compound & system & method & remark & result \\
\hline
bare hex-La$_{2}$O$_{3}$(0001) & ordered monolayer of the sulfonic acid C4H10O3S (R-SO3H → RSO3* + H*, R = butyl, H* on a surface anion), coverage 2.99 molecules nm⁻², 2 per surface cell & rev-vdW-DF2 & includes a rearrangement of the surface & number of tail bonds in the gauche conformation 0 per cell; ⟨N$_{bonds}$⟩ (molecule–surface) 4.5 per molecule; mean O_ads–La_surf bond length 2.82 Å \\
unmodified MgO (100) surface & ordered monolayer of the phosphonic acid C4H11O3P (R-PO(OH)2 → RPO3H* + H*, R = butyl, H* on a surface anion), coverage 3.25 molecules nm⁻², 2 per surface cell & rev-vdW-DF2 & - & number of tail bonds in the gauche conformation 0 per cell; ⟨N$_{bonds}$⟩ (molecule–surface) 2 per molecule; mean O_ads–Mg_surf bond length 2.05 Å \\
bare rutile TiO$_{2}$(110) & ordered monolayer of the phosphonic acid C12H24F3O3P (R-PO(OH)2 → RPO3H* + H*, R = 12,12,12-trifluorododecyl, H* on a surface anion), coverage 2.61 molecules nm⁻², 1 per surface cell & rev-vdW-DF2 & sensitive to the slab's thickness & number of tail bonds in the gauche conformation 0 per cell; ⟨N$_{bonds}$⟩ (molecule–surface) 2 per molecule; mean O_ads–Ti_surf bond length 2.04 Å \\
unmodified RuAl (110) surface & ordered monolayer of the carboxylic acid C13H26O2 (R-COOH → RCOO* + ½ H2, R = dodecyl), coverage 3.99 molecules nm⁻², 1 per surface cell & rev-vdW-DF2 & r2SCAN+rVV10's magnetism here may be an artefact & number of tail bonds in the gauche conformation 0 per cell; ⟨N$_{bonds}$⟩ (molecule–surface) 2 per molecule; mean O_ads–Ru_surf bond length 2.12 Å \\
clean Al(111) & ordered monolayer of the sulfonic acid C8H18O3S (R-SO3H → RSO3* + ½ H2, R = octyl), coverage 4.84 molecules nm⁻², 1 per surface cell & rev-vdW-DF2 & - & number of tail bonds in the gauche conformation 0 per cell; ⟨N$_{bonds}$⟩ (molecule–surface) 2 per molecule; mean O_ads–Al_surf bond length 1.98 Å \\
unmodified GaN (10$\bar{1}$0) surface & ordered monolayer of the amine C18H39N (R-NH2 → RNH2*, R = octadecyl), coverage 4.06 molecules nm⁻², 2 per surface cell & rev-vdW-DF2 & protons moved, so the layer isn't quite the equation's product & number of tail bonds in the gauche conformation 0 per cell; ⟨N$_{bonds}$⟩ (molecule–surface) 1 per molecule; mean N_ads–Ga_surf bond length 1.98 Å \\
clean Ni(111) & ordered monolayer of the thiol C11H24OS (R-SH → RS* + ½ H2, R = 11-hydroxyundecyl), coverage 4.81 molecules nm⁻², 1 per surface cell & rev-vdW-DF2 & - & number of tail bonds in the gauche conformation 0 per cell; ⟨N$_{bonds}$⟩ (molecule–surface) 3 per molecule; mean S_ads–Ni_surf bond length 2.23 Å \\
4H-SiC(0001), with one OH on each top Si atom & ordered monolayer of the silanetriol C11H26O3Si (O-H* + R-Si(OH)3 → O-Si(OH)2R* + H2O, R = undecyl), coverage 4.88 molecules nm⁻², 2 per surface cell & rev-vdW-DF2 & on the hexagonally stacked one of this polytype's two terraces; the silanes aren't cross-linked & number of tail bonds in the gauche conformation 0 per cell; ⟨N$_{bonds}$⟩ (molecule–surface) 1 per molecule; mean Si_ads–O_surf bond length 1.69 Å \\
bare CoSi2(111), ending in a Si-Co-Si trilayer & ordered monolayer of the carboxylic acid C9H18O2 (R-COOH → RCOO* + ½ H2, R = octyl), 5.47 molecules per nm², 2 per cell & rev-vdW-DF2 & includes a rearrangement of the surface & number of tail bonds in the gauche conformation 0 per cell; ⟨N$_{bonds}$⟩ (molecule–surface) 2 per molecule; mean O_ads–Si_surf bond length 1.85 Å; bond distance between the adsorbate O and the surface Co 1.98 Å \\
H-covered diamond(111) with one H per top C site & ordered monolayer of the alkene C14H28 (C-H* + R-CH=CH2 → C-CH2CH2R*, R = dodecyl), coverage 4.56 molecules nm⁻², 1 per surface cell & rev-vdW-DF2 & - & number of tail bonds in the gauche conformation 0 per cell; ⟨N$_{bonds}$⟩ (molecule–surface) 1 per molecule; bond length from the molecule's C to the surface's C 1.59 Å \\
bare rutile SnO$_{2}$(110) & ordered monolayer of the carboxylic acid C12H24O2 (R-COOH → RCOO* + H*, R = undecyl, H* on a surface anion), coverage 3.11 molecules nm⁻², 2 per surface cell & rev-vdW-DF2 & sensitive to the slab's thickness & number of tail bonds in the gauche conformation 0 per cell; ⟨N$_{bonds}$⟩ (molecule–surface) 1.5 per molecule; mean O_ads–Sn_surf bond length 2.16 Å \\
clean β-Ga$_{2}$O$_{3}$(010) slab & ordered monolayer of the thiol C4H10S (R-SH → RS* + H*, R = butyl, H* on a surface anion), coverage 1.46 molecules nm⁻², 1 per surface cell & rev-vdW-DF2 & - & number of tail bonds in the gauche conformation 0 per cell; ⟨N$_{bonds}$⟩ (molecule–surface) 2 per molecule; mean S_ads–Ga_surf bond length 2.39 Å \\
bare rutile GeO$_{2}$(110) & ordered monolayer of the amine C10H6F17N (R-NH2 → RNH2*, R = 1H,1H,2H,2H-perfluorodecyl), coverage 3.74 molecules nm⁻², 2 per surface cell & rev-vdW-DF2 & sensitive to the slab's thickness & number of tail bonds in the gauche conformation 1 per cell; ⟨N$_{bonds}$⟩ (molecule–surface) 1 per molecule; mean N_ads–Ge_surf bond length 2.17 Å \\
clean Ti(0001) & ordered monolayer of the thiol C18H38S (R-SH → RS* + ½ H2, R = octadecyl), coverage 3.85 molecules nm⁻², 2 per surface cell & rev-vdW-DF2 & r2SCAN+rVV10's magnetism here may be an artefact; without spin, though the layer may be magnetic & number of tail bonds in the gauche conformation 0 per cell; ⟨N$_{bonds}$⟩ (molecule–surface) 4 per molecule; mean S_ads–Ti_surf bond length 2.53 Å \\
clean Ir(111) & ordered monolayer of the thiol C6H5F9S (R-SH → RS* + ½ H2, R = 1H,1H,2H,2H-perfluorohexyl), coverage 2.62 molecules nm⁻², 1 per surface cell & rev-vdW-DF2 & - & number of tail bonds in the gauche conformation 0 per cell; ⟨N$_{bonds}$⟩ (molecule–surface) 3 per molecule; mean S_ads–Ir_surf bond length 2.56 Å \\
unmodified ZrN (100) surface & ordered monolayer of the amine C18H39N (R-NH2 → RNH2*, R = octadecyl), coverage 3.82 molecules nm⁻², 2 per surface cell & rev-vdW-DF2 & - & number of tail bonds in the gauche conformation 0 per cell; ⟨N$_{bonds}$⟩ (molecule–surface) 1 per molecule; mean N_ads–Zr_surf bond length 2.46 Å \\
unmodified AlN (10$\bar{1}$0) surface & ordered monolayer of the phosphonic acid C4H11O3P (R-PO(OH)2 → RPO3H* + H*, R = butyl, H* on a surface anion), coverage 3.24 molecules nm⁻², 1 per surface cell & rev-vdW-DF2 & protons moved, so the layer isn't quite the equation's product & number of tail bonds in the gauche conformation 0 per cell; ⟨N$_{bonds}$⟩ (molecule–surface) 2 per molecule; mean O_ads–Al_surf bond length 1.76 Å \\
bare Co(0001) & ordered monolayer of the carboxylic acid C12H24O3 (R-COOH → RCOO* + ½ H2, R = 11-hydroxyundecyl), 5.44 molecules per nm², 2 per cell & rev-vdW-DF2 & - & number of tail bonds in the gauche conformation 0 per cell; ⟨N$_{bonds}$⟩ (molecule–surface) 2.5 per molecule; mean O_ads–Co_surf bond length 2.04 Å \\
bare Pd(111) & ordered monolayer of the carboxylic acid C9H18O2 (R-COOH → RCOO* + ½ H2, R = octyl), 3.81 molecules per nm², 1 per cell & rev-vdW-DF2 & r2SCAN+rVV10's magnetism here may be an artefact & number of tail bonds in the gauche conformation 0 per cell; ⟨N$_{bonds}$⟩ (molecule–surface) 2 per molecule; mean O_ads–Pd_surf bond length 2.09 Å \\
bare tetragonal SrTiO3(001), TiO2-ended & ordered monolayer of the amine C4H11N (R-NH2 → RNH2*, R = butyl), coverage 3.3 molecules nm⁻², 1 per surface cell & rev-vdW-DF2 & - & number of tail bonds in the gauche conformation 0 per cell; ⟨N$_{bonds}$⟩ (molecule–surface) 1 per molecule; bond distance between the adsorbate N and the surface Ti 2.23 Å \\
uncoated wurtzite-phase ZnO (10$\bar{1}$0) & ordered monolayer of the thiol C11H22S (R-SH → RS* + H*, R = undec-10-enyl, H* on a surface anion), coverage 4.47 molecules nm⁻², 3 per surface cell & rev-vdW-DF2 & - & number of tail bonds in the gauche conformation 0 per cell; ⟨N$_{bonds}$⟩ (molecule–surface) 1.33 per molecule; mean S_ads–Zn_surf bond length 2.33 Å \\
bare Pt(111) & ordered monolayer of the phosphonic acid C12H24F3O3P (R-PO(OH)2 → RPO3H* + ½ H2, R = 12,12,12-trifluorododecyl), 5 molecules per nm², 1 per cell & rev-vdW-DF2 & includes a rearrangement of the surface & number of tail bonds in the gauche conformation 0 per cell; ⟨N$_{bonds}$⟩ (molecule–surface) 2 per molecule; mean O_ads–Pt_surf bond length 2.17 Å \\
clean Nb(110) & ordered monolayer of the thiol C10H5F17S (R-SH → RS* + ½ H2, R = 1H,1H,2H,2H-perfluorodecyl), coverage 2.61 molecules nm⁻², 1 per surface cell & rev-vdW-DF2 & - & number of tail bonds in the gauche conformation 1 per cell; ⟨N$_{bonds}$⟩ (molecule–surface) 4 per molecule; mean S_ads–Nb_surf bond length 2.60 Å \\
clean Ta(110) & ordered monolayer of the thiol C11H24OS (R-SH → RS* + ½ H2, R = 11-hydroxyundecyl), coverage 3.72 molecules nm⁻², 2 per surface cell & rev-vdW-DF2 & - & number of tail bonds in the gauche conformation 0 per cell; ⟨N$_{bonds}$⟩ (molecule–surface) 4 per molecule; mean S_ads–Ta_surf bond length 2.58 Å \\